{"formula": "GaPt6Y", "sg": "#123", "case": "neutral platinum vacancy (next to 8 Pt and 4 Y), vs. pure elements, 32 atoms/cell", "xc": "r²SCAN", "formation energy [eV]": 1.51}